Computed values

tetragonal TaZrC$_{2}$ in P4/mmm, lattice parameters set to TaNbC$_{2}$ values by PBE -> mean nearest-neighbor separation 2.237 Å, average distance from the Zr site to its 6 nearest neighbors 2.239 Å
orthorhombic Ti$_{3}$VSi$_{2}$Ge$_{2}$ in Pmmm, (001) in-plane biaxial strain of +1.6%, no out-of-plane cell relaxation by r2SCAN -> mean nearest-neighbor separation 2.593 Å, minimum first-shell distance around V 2.571 Å, maximum distance from V to its first-shell neighbors 2.914 Å
rhombohedral CdZnO$_{2}$ in R3m, lattice parameters set to MgZnO$_{2}$ values by r2SCAN -> mean nearest-neighbor separation 1.941 Å, average distance from the Cd site to its 4 nearest neighbors 2.064 Å
tetragonal Mn$_{3}$Zn$_{2}$In in P4/mmm, lattice parameters set to Mn$_{3}$Zn$_{2}$Al values by PBE -> mean nearest-neighbor separation 2.592 Å, average distance from the In site to its 12 nearest neighbors 2.776 Å
rhombohedral AgCrS$_{2}$ in R3m, uniaxially strained by +1.5% along [1$\bar{1}$00], zero transverse strain by PBEsol -> mean nearest-neighbor separation 2.382 Å, minimum first-shell distance around S 2.361 Å, maximum distance from S to its first-shell neighbors 2.662 Å
VNiF in R3m, -2.25% biaxial strain in the (0001) plane, other dimensions held by PBE -> mean nearest-neighbor separation 2.179 Å, minimum first-shell distance around Ni 2.390 Å, maximum distance from Ni to its first-shell neighbors 2.561 Å
SnSb2Se2Te2, sheet, +3.2% uniaxial strain along a shortest lattice vector, other dimensions held by r2SCAN -> mean nearest-neighbor separation 2.929 Å, vertical height h between the lowest and highest atoms 10.91 Å, minimum first-shell distance around Sb 2.976 Å, maximum distance from Sb to its first-shell neighbors 3.040 Å
orthorhombic Ru$_{3}$Ir in Pmm2, (010) in-plane biaxial strain of +1.5%, no out-of-plane cell relaxation by r2SCAN -> mean nearest-neighbor separation 2.669 Å, minimum first-shell distance around Ir 2.675 Å, maximum distance from Ir to its first-shell neighbors 2.760 Å
HfZr2Ti2N5 in I4/mmm, +2.4% biaxial strain in the (110) plane, other dimensions held by PBE -> mean nearest-neighbor separation 2.233 Å, minimum first-shell distance around Ti 2.234 Å, maximum distance from Ti to its first-shell neighbors 2.289 Å
trigonal Cs$_{4}$WTeO$_{6}$ in P3, +6.75% shear deformation between [1$\bar{1}$00] and [11$\bar{2}$0] by LDA -> mean nearest-neighbor separation 2.193 Å, minimum first-shell distance around O 1.774 Å, maximum distance from O to its first-shell neighbors 1.873 Å
Bi$_{3}$In$_{2}$GaSe$_{6}$Te$_{3}$, atomically thin sheet by PBEsol -> mean nearest-neighbor separation 2.807 Å, vertical height h between the lowest and highest atoms 6.786 Å, lattice parameter a 7.002 Å, average distance from the Bi site to its 6 nearest neighbors 3.012 Å
monoclinic PtNi$_{3}$SiGe$_{3}$ in Pm, (001) in-plane biaxial strain of -3%, no out-of-plane cell relaxation by PBEsol -> mean nearest-neighbor separation 2.305 Å, minimum first-shell distance around Si 2.199 Å, maximum distance from Si to its first-shell neighbors 2.395 Å